Computed values

compound & symmetry & system & lab value & functional & remark & result \\
\hline
Cs5KZnSe4 & Cc & - & - & PET-OMat-S (machine-learned potential) & - & B$_{0}$ 15 GPa \\
ordered Zr$_{0.5}$Ti$_{0.5}$Te$_{2}$ & P2/m & nanosheet, number of layers: 3 & - & PBE+D3(BJ) & - & cleavage energy E$_{cl}$ 0.65 J m⁻² \\
ordered Si$_{0.5}$Ge$_{0.5}$O$_{2}$ & P1 & point defect V$_{Si}$ (q = 0) (site 2 of 2), 24-atom simulation cell & - & DFT-PBEsol & - & net spin magnetization integrated over the cell 4 μ_B \\
CaMgO4 & P21/c & (001) surface, 10.3 Å film & - & DFT-PBE & - & ionization energy 4.45 eV \\
w-BN & P6$_{3}$mc & (10$\bar{1}$0)-oriented surface, 8.8 Å thick film & BN (cubic, F-43m): electron affinity = -0.3 eV & WC & - & electron affinity 2.69 eV \\
SnGe$_{2}$N$_{4}$ & P2$_{1}$/m & - & - & DFT-r2SCAN & - & static dielectric constant 11.2 \\
AuCuSnBi & P3m1 & (11$\bar{2}$0)-oriented surface, 4.4 Å thick film & - & DFT (LDA) & doubtful: it includes the strain energy of another functional's geometry & E$_{surf}$ 0.83 J m⁻² \\
PbCdSSe & R3m & - & - & DFT-PBE & without LO-TO splitting & highest Γ-point phonon frequency 277 cm⁻¹ \\
Al$_{4}$As$_{3}$PO$_{16}$ & I$\bar{4}$ & - & - & MACE-MPA-0+D3(BJ) (machine-learned potential) & - & volume 16.2 Å^3/atom \\
W2Mo2S3Se5 & P3m1 & - & - & PBE0@PBE & - & computed widest DOS gap near the Fermi level E$_{F}$ 1.659 eV; computed occupied-unoccupied gap 1.659 eV \\
Sc$_{2}$AlN$_{3}$ & Cmcm & (001)-oriented surface, 4.3 Å thick film & - & DFT (LDA) & - & computed smallest valence-to-conduction band gap at the same k-point 0.994 eV \\
NaInS$_{2}$ & R$\bar{3}$m & - & band gap = 2.3 eV & PBE0@PBE & - & computed energy band gap 3.51 eV \\
t-ZrO$_{2}$ & - & (100)-oriented surface, 10.8 Å thick film & ZrO2 (phase not stated): electron affinity = 2.07 eV & DFT (LDA) & - & electron affinity 2.73 eV \\
Ti4Mo4C5 & Cm & Hf substituting for Ti (site 2 of 3), 1 in 8 & - & DFT-PBE & - & energy of substitution 0.14 eV \\
hexagonal ZnS & - & (10$\bar{1}$0)-oriented surface, 9.7 Å thick film & ZnS (cubic, F-43m): electron affinity = 3.9 eV (298 K) & DFT (LDA) & - & electron affinity 3.80 eV \\
InGaNAs & P3m1 & - & - & PET-OMat-S (machine-learned potential) & - & polycrystalline shear modulus in the Voigt-Reuss-Hill approximation 36.17 GPa; polycrystalline Young's modulus (Hill) 94.19 GPa; single-crystal elastic constant C11 142.8 GPa; single-crystal elastic constant C12 52.51 GPa; single-crystal elastic constant C13 39.23 GPa; single-crystal elastic constant C33 166.3 GPa \\